r2SCAN+rVV10 predicts that amorphous AlYSiBOx (Al:Y:Si:B = 42:25:20:13) (remark: a learned potential made the glass) has a density (d) of 3.428 g/cm^3, an E of 104 GPa, a mean number of nearest neighbours around a cation of 4.68, a bond length averaged over all bonds of 1.911 angstrom and a formation energy of -3.24 eV/atom. r2SCAN+rVV10 gives amorphous Si-O-N (N/(N+O) = 0.82) (remark: a learned potential made the glass) a density (d) of 2.994 g/cm^3, an E of 235 GPa, a mean number of nearest neighbours around a cation of 4.02, a bond length averaged over all bonds of 1.726 angstrom and a formation energy of -1.34 eV/atom.